HSE06 + one-dimensional multiphonon theory predicts that aluminum incorporated on the scandium sublattice in C-type Sc2O3 (6-fold O-coordinated Sc site, mean distance 2.12 Å, total magnetic moment 1 μB for q = +1 and 0 μB for q = 0, metastable configuration for q = 0) (remark: from an extrapolated curve; near or past the s-wave limit, so it only shows fast capture; such values missed their lab check badly, and real capture can be far faster) has a direct multiphonon capture cross-section at 450 K (hole capture at charge 0) of 2.2e-15 cm².